First-principles data

With DFT (LDA), we obtain for cation-codoped polar orthorhombic HfO2 containing Gd (6.25% of cation sites) and Nb (6.25% of cation sites) (zero pressure, one Hf28Gd2Nb2O64 SQS) a tr(ε^S)/3 (static, relative) of 22.4, a static k value along the long a-axis at fixed strain of 20.0, a b-axis static k value at fixed strain of 25.0 and a static dielectric constant parallel to the polarization axis c at constant strain of 22.2. Calculations on a rutile (100) TiO2/GeO2 SL (5 then 1 cation planes per repeat, cell relaxed to zero stress and then held fixed, P2/m symmetry, axes referred to ideal rutile, one domain, 0 K) with DFT (LDA) (remark: the same calculation in r2SCAN+rVV10 missed its lab check; undoped rutile TiO2 comes out much too soft) yield an orientationally averaged static dielectric constant of 121, an out-of-plane static dielectric constant of 62.4, an εa(0) of 62.4, a total (electronic + ionic) dielectric constant along b of 82.4 and a c-axis static κ of 218. Calculations on monoclinic (P21/c) HfO2 with Pr on 6.25% of the cation sites and compensating vacancies on 1.56% of the O sites (stress-free, one quasi-random Hf30Pr2O63 cell) with DFT-HSE06 yield a tr(ε^S)/3 (static, relative) of 17.5, a lowest principal clamped static permittivity ε^S of 15.0, a middle principal static relative permittivity at fixed strain of 18.1 and a largest principal static relative permittivity ε^S of 19.5. Calculations on monoclinic (P21/c) HfO2 with Ti on 6.25% of the cation sites (clamped to the polar phase's (111) plane at -2% biaxial strain, in its own lowest orientation, one quasi-random Hf30Ti2O64 cell) with DFT (LDA) (remark: not checked against measurements; the monoclinic phase is strongly distorted) yield a tr(ε^S)/3 (static, relative) of 22.5, a strain-clamped static permittivity along the film normal, long axis at ~55° and twofold axis at ~55° to the normal, normal within its acute angle of 21.2, a ⟨ε∞⟩ of 5.10, a lowest principal clamped static permittivity ε^S of 15.4, a middle principal static relative permittivity at fixed strain of 20.9 and a largest principal static relative permittivity ε^S of 31.2. Calculations on tetragonal (P42/nmc) ZrO2:La,F with La at a cation-site fraction of 6.25% and F at an anion-site fraction of 3.12% (zero pressure, one Zr30La2O62F2 SQS) with DFT-HSE06 (remark: the same calculation in r2SCAN+rVV10 missed its lab check) yield a tr(ε^S)/3 (static, relative) of 54.1, a lowest principal clamped static permittivity ε^S of 20.2, a middle principal static relative permittivity at fixed strain of 65.9 and a largest principal static relative permittivity ε^S of 76.1. Calculations on HfO2:Si (Pca2₁, Si on 6.25% of cation sites) ((001) thin film under -3% biaxial strain, one quasirandom Hf30Si2O64 supercell) with DFT-r2SCAN (remark: not checked against measurements) yield a tr(ε^S)/3 (static, relative) of 20.4, a low-frequency dielectric constant along the growth direction at constant strain of 23.1, a ⟨ε∞⟩ of 4.66, a static k value along the long a-axis at fixed strain of 18.1, a b-axis static k value at fixed strain of 19.9 and a static dielectric constant parallel to the polarization axis c at constant strain of 23.1. Calculations on Si-doped m-ZrO2 (P21/c), 6.25 cat% Si (zero pressure, one Zr30Si2O64 SQS) with r²SCAN+rVV10 yield a tr(ε^S)/3 (static, relative) of 18.7, a lowest principal clamped static permittivity ε^S of 16.0, a middle principal static relative permittivity at fixed strain of 19.0 and a largest principal static relative permittivity ε^S of 21.0. Calculations on tetragonal (P42/nmc) Hf0.5Zr0.5O2 with Si on 6.25% of the cation sites and uncompensated vacancies on 3.12% of the O sites (stress-free, one quasi-random Hf15Zr15Si2O62 cell) with DFT-r2SCAN (remark: the same calculation in r2SCAN+rVV10 missed its lab check; the tetragonal cell is distorted, and is tetragonal only on average) yield a tr(ε^S)/3 (static, relative) of 32.1, a lowest principal clamped static permittivity ε^S of 18.9, a middle principal static relative permittivity at fixed strain of 34.6 and a largest principal static relative permittivity ε^S of 42.8. Calculations on Si-doped m-Hf0.5Zr0.5O2 (P21/c), 6.25 cat% Si (polar-phase (001) in-plane lattice, ε∥ = -1%, this phase in its lowest-energy epitaxial orientation, single quasirandom Hf15Zr15Si2O64 supercell) with r²SCAN+rVV10 (remark: not checked against measurements; the monoclinic phase is strongly distorted) yield a tr(ε^S)/3 (static, relative) of 18.6, a static κ normal to the film at fixed strain, long axis out-of-plane, 2-fold axis in-plane of 16.7, a ⟨ε∞⟩ of 4.63, a lowest principal clamped static permittivity ε^S of 16.1, a middle principal static relative permittivity at fixed strain of 17.7 and a largest principal static relative permittivity ε^S of 22.1. Calculations on Y-doped tetragonal (P42/nmc) ZrO2 with Y on 6.25% of cation sites and compensating vacancies on 1.56% of O sites (polar-phase (001) in-plane lattice, ε∥ = -3%, this phase in its lowest-energy epitaxial orientation, single quasirandom Zr30Y2O63 supercell) with DFT (LDA) (remark: the same calculation in r2SCAN+rVV10 missed its lab check) yield a tr(ε^S)/3 (static, relative) of 30.8, a mechanically clamped static dielectric constant in the film's thickness direction, with the fourfold axis in that direction of 22.7, a lowest principal clamped static permittivity ε^S of 22.7, a middle principal static relative permittivity at fixed strain of 34.4 and a largest principal static relative permittivity ε^S of 35.5. Calculations on TiO2 (anatase) (single-domain (101) film, +1% epitaxial strain, C2/m phase, parent anatase axes, T = 0 K, fixed strain) with r²SCAN+rVV10 with PBEsol's Born charges and ε∞ (remark: this method missed its lab check) yield an orientationally averaged static dielectric constant of 51.4, an out-of-plane static dielectric constant of 49.5, an εa(0) of 54.5, a total (electronic + ionic) dielectric constant along b of 71.4 and a c-axis static κ of 28.4. With r²SCAN+rVV10 with PBEsol's Born charges and ε∞, we obtain for a rutile TiO2 supercell (16 formula units) with 1 Si substituting for Ti (stress-free, space group Fmmm, the ideal rutile cell's axes a ≤ b, single domain at 0 K and fixed strain) (remark: this method missed its lab check; functionals disagree on whether it's polar; undoped rutile TiO2 comes out much too soft) an orientationally averaged static dielectric constant of 225, an εa(0) of 148, a total (electronic + ionic) dielectric constant along b of 148 and a c-axis static κ of 379. With DFT-HSE06, we obtain for Si:ZrO2, monoclinic P21/c, with Si on 3.12% of cation sites and uncompensated V_O on 1.56% of O sites (zero pressure, one Zr31SiO63 SQS) (remark: not checked against measurements) a tr(ε^S)/3 (static, relative) of 18.7, a ⟨ε∞⟩ of 4.61, a lowest principal clamped static permittivity ε^S of 15.9, a middle principal static relative permittivity at fixed strain of 19.1 and a largest principal static relative permittivity ε^S of 21.2. With DFT (LDA), we obtain for the Ruddlesden-Popper phase Sr4Ti3O10 ((001) film clamped to the lattice of SrMoO3, space group Aea2, the ideal Ruddlesden-Popper cell's axes a ≤ b, single domain at 0 K and fixed strain) (remark: the same calculation in r2SCAN+rVV10 missed its lab check; the cell is polar, so this may be a frozen ferroelectric's response) an orientationally averaged static dielectric constant of 93.4, an out-of-plane static dielectric constant of 29.1, an εa(0) of 126, a total (electronic + ionic) dielectric constant along b of 126 and a c-axis static κ of 29.1. Calculations on the Ruddlesden-Popper phase Sr4Ti3O10 ((001) film clamped to the lattice of SrVO3, space group Cmce, the ideal Ruddlesden-Popper cell's axes a ≤ b, single domain at 0 K and fixed strain) with DFT-PBEsol (remark: the same calculation in r2SCAN+rVV10 missed its lab check) yield an orientationally averaged static dielectric constant of 83.0, an out-of-plane static dielectric constant of 53.9, an εa(0) of 97.5, a total (electronic + ionic) dielectric constant along b of 97.5 and a c-axis static κ of 53.9. With DFT-PBEsol, we obtain for tetragonal (P42/nmc) Hf0.5Zr0.5O2 with Ga on 12.5% of the cation sites and compensating vacancies on 3.12% of the O sites (clamped to the polar phase's (001) plane at 0% biaxial strain, in its own lowest orientation, one quasi-random Hf14Zr14Ga4O62 cell) (remark: the same calculation in r2SCAN+rVV10 missed its lab check; the tetragonal cell is distorted, and is tetragonal only on average) a tr(ε^S)/3 (static, relative) of 27.0, a static κ normal to the film at fixed strain, in-plane fourfold axis of 29.5, a lowest principal clamped static permittivity ε^S of 21.1, a middle principal static relative permittivity at fixed strain of 27.7 and a largest principal static relative permittivity ε^S of 32.2. Calculations on tetragonal Hf0.5Zr0.5O2 in P42/nmc with Y at 12.5% and Ge at 6.25% of the cation sites and O vacancies at 3.12% of the O sites for charge neutrality (zero pressure, one Hf13Zr13Y4Ge2O62 SQS) with DFT-r2SCAN (remark: the same calculation in r2SCAN+rVV10 missed its lab check; the tetragonal cell is distorted, and is tetragonal only on average) yield a tr(ε^S)/3 (static, relative) of 34.9, a lowest principal clamped static permittivity ε^S of 25.2, a middle principal static relative permittivity at fixed strain of 37.7 and a largest principal static relative permittivity ε^S of 41.7. With DFT-PBEsol, we obtain for (Mg, W) co-doped rutile TiO2 with 1 Mg and 1 W on Ti sites in 8 formula units (stress-free P1 phase, most stable arrangement tested, ideal rutile frame with a ≤ b, single-domain state at fixed strain and 0 K) (remark: the same calculation in r2SCAN+rVV10 missed its lab check; the cell is polar, so this may be a frozen ferroelectric's response; undoped rutile TiO2 comes out much too soft) an orientationally averaged static dielectric constant of 97.8, an εa(0) of 91.2, a total (electronic + ionic) dielectric constant along b of 106 and a c-axis static κ of 96.3. Calculations on t-phase ZrO2 (P42/nmc) with 12.5 cation % Y filled layer by layer into adjacent cation planes stacked along [010] of the polar phase and compensating vacancies at 3.12% of the O positions (σ = 0, Zr28Y4O62 supercell) with DFT-HSE06 (remark: the same calculation in r2SCAN+rVV10 missed its lab check; the tetragonal cell is distorted, and is tetragonal only on average) yield a tr(ε^S)/3 (static, relative) of 28.9, a lowest principal clamped static permittivity ε^S of 24.0, a middle principal static relative permittivity at fixed strain of 30.2 and a largest principal static relative permittivity ε^S of 32.6. With DFT-PBEsol, we obtain for Hf0.5Zr0.5O2 in the polar orthorhombic Pca2_1 structure with Y replacing 6.25% of the cations and O vacancies on 1.56% (compensating) and 1.56% (uncompensated) of the O sites (zero pressure, one Hf15Zr15Y2O62 SQS) (remark: not checked against measurements) a tr(ε^S)/3 (static, relative) of 24.5, a ⟨ε∞⟩ of 5.54, a static k value along the long a-axis at fixed strain of 21.3, a b-axis static k value at fixed strain of 26.1 and a static dielectric constant parallel to the polarization axis c at constant strain of 26.2. With DFT-r2SCAN, we obtain for polar orthorhombic (Pca21) ZrO2 with La on 12.5% of the cation sites, Ti on 6.25% of the cation sites and compensating vacancies on 3.12% of the O sites (stress-free, one quasi-random Zr26La4Ti2O62 cell) (remark: the polar phase is strongly distorted; linear only in small fields) a tr(ε^S)/3 (static, relative) of 38.7, a static k value along the long a-axis at fixed strain of 25.8, a b-axis static k value at fixed strain of 37.9 and a static dielectric constant parallel to the polarization axis c at constant strain of 52.2. With DFT (LDA), we obtain for a rutile TiO2 supercell (8 formula units) with 1 Ge substituting for Ti (monodomain P1 phase at 0 K, epitaxially strained in the (101) plane to match MoO2, ideal rutile parent axes, fixed-strain conditions) (remark: the same calculation in r2SCAN+rVV10 missed its lab check; the cell is polar, so this may be a frozen ferroelectric's response; undoped rutile TiO2 comes out much too soft) an orientationally averaged static dielectric constant of 136, an out-of-plane static dielectric constant of 106, an εa(0) of 110, a total (electronic + ionic) dielectric constant along b of 128 and a c-axis static κ of 169. Calculations on tetragonal (P42/nmc) ZrO2 with Nb on 3.12% of the cation sites and N on 1.56% of the anion sites (stress-free, one quasi-random Zr31NbO63N cell) with DFT-HSE06 (remark: the same calculation in r2SCAN+rVV10 missed its lab check) yield a tr(ε^S)/3 (static, relative) of 52.9, a lowest principal clamped static permittivity ε^S of 18.6, a middle principal static relative permittivity at fixed strain of 67.5 and a largest principal static relative permittivity ε^S of 72.5. Calculations on Hf0.5Zr0.5O2 in the polar orthorhombic Pca2_1 structure with Al replacing 6.25% of the cations and O vacancies on 1.56% (compensating) and 1.56% (uncompensated) of the O sites (zero pressure, one Hf15Zr15Al2O62 SQS) with DFT-PBEsol (remark: not checked against measurements) yield a tr(ε^S)/3 (static, relative) of 25.8, a ⟨ε∞⟩ of 5.49, a static k value along the long a-axis at fixed strain of 22.0, a b-axis static k value at fixed strain of 26.8 and a static dielectric constant parallel to the polarization axis c at constant strain of 28.5. Calculations on rutile TiO2 with 1 Mg_Ti and 1 V_O per 8-f.u. cell ((110) film commensurately strained to a SnO2 substrate, minimum-energy configuration among those examined, P1, ideal rutile axes ordered a ≤ b, single domain, 0 K, all strains held constant) with DFT-PBEsol (remark: the same calculation in r2SCAN+rVV10 missed its lab check; for one orientation of the dopants; the cell is polar, so this may be a frozen ferroelectric's response; undoped rutile TiO2 comes out much too soft) yield an orientationally averaged static dielectric constant of 37.9, an out-of-plane static dielectric constant of 33.1, an εa(0) of 39.6, a total (electronic + ionic) dielectric constant along b of 46.5 and a c-axis static κ of 27.7. With r²SCAN+rVV10, we obtain for polar orthorhombic (Pca21) ZrO2 with Ca on 3.12% of the cation sites and compensating vacancies on 1.56% of the O sites ((111) film at -3% biaxial strain, one quasi-random Zr31CaO63 cell) (remark: not checked against measurements) a tr(ε^S)/3 (static, relative) of 25.0, a low-frequency dielectric constant along the growth direction at constant strain of 27.1, a ⟨ε∞⟩ of 5.00, a static k value along the long a-axis at fixed strain of 20.0, a b-axis static k value at fixed strain of 24.2 and a static dielectric constant parallel to the polarization axis c at constant strain of 30.8. With DFT-r2SCAN, we obtain for tetragonal ZrO2 in P42/nmc with Al at 6.25% and Ga at 6.25% of the cation sites and O vacancies at 3.12% of the O sites for charge neutrality (zero pressure, one Zr28Al2Ga2O62 SQS) (remark: the same calculation in r2SCAN+rVV10 missed its lab check; the tetragonal cell is distorted, and is tetragonal only on average) a tr(ε^S)/3 (static, relative) of 29.9, a lowest principal clamped static permittivity ε^S of 20.8, a middle principal static relative permittivity at fixed strain of 32.4 and a largest principal static relative permittivity ε^S of 36.6. With DFT-r2SCAN, we obtain for Hf0.25Zr0.75O2:Ge (Pca2₁, Ge on 6.25% of cation sites) (zero pressure, one Zr23Hf7Ge2O64 SQS) a tr(ε^S)/3 (static, relative) of 27.0, a static k value along the long a-axis at fixed strain of 20.5, a b-axis static k value at fixed strain of 30.3 and a static dielectric constant parallel to the polarization axis c at constant strain of 30.2. Calculations on perovskite BaTiO3 with 1 Mg for Ti and 2 Ta for Ti in 8 formula units (lowest arrangement found, stress-free, space group Cm, pseudocubic axes a ≤ b ≤ c, single domain at 0 K and fixed strain) with DFT-PBEsol (remark: the same calculation in r2SCAN+rVV10 missed its lab check; the cell is polar, so this may be a frozen ferroelectric's response) yield an orientationally averaged static dielectric constant of 66.9, an εa(0) of 71.2, a total (electronic + ionic) dielectric constant along b of 64.8 and a c-axis static κ of 64.8. Calculations on the monoclinic P21/c polymorph of ZrO2 doped with strontium (6.25% of metal sites, each cation plane normal to the polar phase's b axis filled before the adjacent one is started) and compensated by oxygen vacancies (3.12% of oxygen sites) (σ = 0, Zr30Sr2O62 supercell) with DFT-HSE06 yield a tr(ε^S)/3 (static, relative) of 19.8, a lowest principal clamped static permittivity ε^S of 17.1, a middle principal static relative permittivity at fixed strain of 20.9 and a largest principal static relative permittivity ε^S of 21.3. Calculations on tetragonal (P42/nmc) HfO2 with Gd on 12.5% of the cation sites, Si on 6.25% of the cation sites and compensating vacancies on 3.12% of the O sites (stress-free, one quasi-random Hf26Gd4Si2O62 cell) with r²SCAN+rVV10 (remark: this method missed its lab check; the tetragonal cell is distorted, and is tetragonal only on average) yield a tr(ε^S)/3 (static, relative) of 24.7, a lowest principal clamped static permittivity ε^S of 20.8, a middle principal static relative permittivity at fixed strain of 25.5 and a largest principal static relative permittivity ε^S of 27.8. With DFT-r2SCAN, we obtain for polar orthorhombic (Pca21) ZrO2 with Al on 6.25% of the cation sites and compensating vacancies on 1.56% of the O sites ((111) film at +2% biaxial strain, one quasi-random Zr30Al2O63 cell) (remark: not checked against measurements) a tr(ε^S)/3 (static, relative) of 28.3, a low-frequency dielectric constant along the growth direction at constant strain of 28.9, a ⟨ε∞⟩ of 4.88, a static k value along the long a-axis at fixed strain of 21.7, a b-axis static k value at fixed strain of 30.6 and a static dielectric constant parallel to the polarization axis c at constant strain of 32.5.